crystal  symmetry  theory  heat of formation [eV atom⁻¹]
CsRbK2Sb2O5  Cm, #8  r²SCAN  -1.65
Pd8CuAl2  C2/m, #12  r²SCAN  -0.48
Ca7Si3N2  P2/m  r²SCAN  -0.73
Tl5At2Cl3  C2/m, #12  r2SCAN+rVV10  -0.92
Ba6PdAg2N  P21/c, #14  r²SCAN  -0.35
AgIrF7  Pnma  r²SCAN  -1.56
CsLiTlCl3  P21/m, #11  r2SCAN+rVV10  -1.84
C24H24N2O2  P-1, #2  r2SCAN+rVV10  -0.08
CeRhAs  Pnma, #62  r²SCAN  -1.25
SrAu2GaSn  I-4m2, #119  r²SCAN  -0.56
TaNi12In3  P4/mmm  r²SCAN  -0.14
Cs3TiOF5  I4mm, #107  r²SCAN  -3.26
MnTcO4Br  C2/m, #12  r2SCAN+U  -1.63
Rb3VF6  C2/m, #12  r2SCAN+U  -3.15
Cu2Zn6Al  C2/m, #12  r²SCAN  -0.04
CsCaInBr6  P312  r2SCAN+rVV10  -1.66
LiCdScF6  P-31c, #163  r²SCAN  -3.41
IrCuGa2  Cmme, #67  r²SCAN  -0.37
C18H48Ge4Si  R3, #146  r2SCAN+rVV10  -0.16
YPdCu4  F-43m, #216  r²SCAN  -0.35
TiIrPtGa  I-4m2  r²SCAN  -0.89
V2Mo3  R-3m, #166  r²SCAN  -0.14
CsPdRhF6  Imma, #74  r²SCAN  -2.01
SrAg2IrBr8  P2/m  r2SCAN+rVV10  -0.86
Tl2CeAg2S4  C2/m, #12  r2SCAN+rVV10  -0.90
Na4P3  Cmcm, #63  r²SCAN  -0.51
Li6Pt2Cu  R-3m, #166  r²SCAN  -0.39
WFe3Pt12  P4/mmm, #123  r²SCAN  -0.28
La2Pd4ZnSi3  P-4m2  r²SCAN  -0.90
LaCuGe  P-6m2, #187  r²SCAN  -0.72
MgInAs  R-3m  r2SCAN+rVV10  -0.38
Ni2AuGa  P4/mmm, #123  r²SCAN  -0.19